With GGA-PBEsol, we obtain for the bcc Fe (111) surface (space group Im-3m) (slab thickness = 4.8 Å) an electronic DOS in a window of about ±0.2 eV centered on the Fermi energy of 1.383 states/eV per atom, a spin polarization ratio near the Fermi energy of -12.80 % and a maximum local spin moment of 2.795 Bohr magnetons.
Calculations on a (001)-cut slab of Ge6NbTa2 (t_film ≈ 14 Å, surface ∥ parent {0001}_hex) with rev-vdW-DF2 yield an electronic DOS in a window of about ±0.2 eV centered on the Fermi energy of 0.643 states/eV per atom.
Calculations on the monoclinic Al4Cu3 (100) surface (space group C2/m) (slab thickness = 13.1 Å) with PBE+D3 yield an electronic DOS in a window of about ±0.2 eV centered on the Fermi energy of 0.333 states/eV per atom.
Calculations on the orthorhombic GeNi2Si (010) surface (space group Pmc2_1) (slab thickness = 11.5 Å) with r²SCAN yield an electronic DOS in a window of about ±0.2 eV centered on the Fermi energy of 0.476 states/eV per atom.
Calculations on the hexagonal C3V2W (10-10) surface (space group P-62c) (slab thickness = 4.3 Å) with GGA-PBEsol yield an electronic DOS in a window of about ±0.2 eV centered on the Fermi energy of 1.012 states/eV per atom.
Calculations on a (11-20)-cut slab of AgAu (ca. 7 Å thick, outermost silver exchanged for platinum) with GGA-PBE (remark: doubtful) yield an electronic DOS in a window of about ±0.2 eV centered on the Fermi energy of 0.359 states/eV per atom.
With PBEsol+D3, we obtain for the trigonal AuCuSn2 (11-20) surface (space group P-3m1) (slab thickness = 6.3 Å) an electronic DOS in a window of about ±0.2 eV centered on the Fermi energy of 0.550 states/eV per atom.
Calculations on monoclinic SSe3SnZr (space group Cm) with LDA yield an electronic DOS in a window of about ±0.2 eV centered on the Fermi energy of 0.244 states/eV per atom.
Calculations on the L12 TiZn3 (111) surface (space group Pm-3m) (slab thickness = 4.5 Å) with RPBE (remark: doubtful) yield an electronic DOS in a window of about ±0.2 eV centered on the Fermi energy of 0.703 states/eV per atom.
With GGA-PBEsol, we obtain for monoclinic AlNi (space group C2/m) an electronic DOS in a window of about ±0.2 eV centered on the Fermi energy of 0.515 states/eV per atom.
With r²SCAN, we obtain for the (100) surface of Hf2CSi (space group Pmn21) (6.4 Å film) an electronic DOS in a window of about ±0.2 eV centered on the Fermi energy of 0.316 states/eV per atom.
Calculations on a (001)-cut slab of SbY (ca. 9 Å thick, outermost yttrium exchanged for scandium) with LDA (remark: doubtful) yield an electronic DOS in a window of about ±0.2 eV centered on the Fermi energy of 0.161 states/eV per atom.
Calculations on the (101) surface of tetragonal Fe2B (space group I4/mcm) (8.0 Å film) with LDA yield an electronic DOS in a window of about ±0.2 eV centered on the Fermi energy of 0.938 states/eV per atom, a spin polarization ratio near the Fermi energy of -23.62 % and a maximum local spin moment of 2.324 Bohr magnetons.
Calculations on trigonal PdTe2 (space group P-3m1) with rev-vdW-DF2 yield an electronic DOS in a window of about ±0.2 eV centered on the Fermi energy of 0.505 states/eV per atom.
Calculations on a (10-10)-cut slab of Mo2Nb (film thickness ~12 Å, {211}-oriented with respect to the parent cubic axes) with GGA-PBEsol yield an electronic DOS in a window of about ±0.2 eV centered on the Fermi energy of 0.727 states/eV per atom.
Calculations on the orthorhombic MoNi3 (100) surface (space group Pmmn) (slab thickness = 4.1 Å) with GGA-PBE yield an electronic DOS in a window of about ±0.2 eV centered on the Fermi energy of 0.798 states/eV per atom.
With WC, we obtain for the hexagonal AuPt (11-20) surface (space group P-6m2) (slab thickness = 9.7 Å) (remark: doubtful) an electronic DOS in a window of about ±0.2 eV centered on the Fermi energy of 0.676 states/eV per atom.
With LDA, we obtain for a free-standing 2D crystal of orthorhombic AgF2 (2L) an electronic DOS in a window of about ±0.2 eV centered on the Fermi energy of 0.549 states/eV per atom.
Calculations on a (101)-cut slab of BCo2 (ca. 8 Å thick, outermost boron exchanged for carbon) with optB88-vdW yield an electronic DOS in a window of about ±0.2 eV centered on the Fermi energy of 1.183 states/eV per atom, a spin polarization ratio near the Fermi energy of -54.26 % and a maximum local spin moment of 1.119 Bohr magnetons.
Calculations on the rhombohedral AlBSb2 (11-20) surface (space group R3m) (slab thickness = 6.1 Å) with LDA yield an electronic DOS in a window of about ±0.2 eV centered on the Fermi energy of 0.217 states/eV per atom.
With GGA-PBEsol, we obtain for the tetragonal CoFe2Ni (110) surface (space group P4/mmm) (slab thickness = 8.1 Å) (remark: doubtful: the cells may differ in a second way, such as a distortion that only some of them made, so their differences needn't come from the stated change) an electronic DOS in a window of about ±0.2 eV centered on the Fermi energy of 0.830 states/eV per atom, a spin polarization ratio near the Fermi energy of -62.11 % and a maximum local spin moment of 2.883 Bohr magnetons.
With GGA-PBE, we obtain for tetragonal CoRu (space group P4/mmm) an electronic DOS in a window of about ±0.2 eV centered on the Fermi energy of 1.388 states/eV per atom, a mean Fermi velocity ⟨v_F⟩ of 4.042 10⁵ m/s and a spin polarization ratio near the Fermi energy of 13.33 %.
With GGA-PBE, we obtain for a (010)-cut slab of B2FeNi (≈7-Å-thick layer, indices in the ordered crystal's lattice basis) an electronic DOS in a window of about ±0.2 eV centered on the Fermi energy of 0.546 states/eV per atom, a spin polarization ratio near the Fermi energy of -16.07 % and a maximum local spin moment of 2.180 Bohr magnetons.
With r2SCAN+rVV10, we obtain for the tetragonal CdHf2 (001) surface (space group I4/mmm) (slab thickness = 20.6 Å) an electronic DOS in a window of about ±0.2 eV centered on the Fermi energy of 0.940 states/eV per atom.